[HSE06] Sc₂GaCu₃O₆ [C2/m] (remark: doubtful: it includes the strain energy of another functional's geometry): mixing enthalpy with respect to R3̄m ScCuO₂ and R3̄m GaCuO₂ = 26.18 meV per atom